First-principles data

rubidium superoxide (RbO2) in C2/c, (010)-oriented surface, d_slab = 9.0 Å by r²SCAN+D3(BJ) => specific surface energy 0.36 J/m^2
Mg2C in Fm-3m, (111) surface, 18.8 Å film by LDA (VWN) (remark: doubtful: it includes the strain energy of another functional's geometry) => specific surface energy 1.06 J/m^2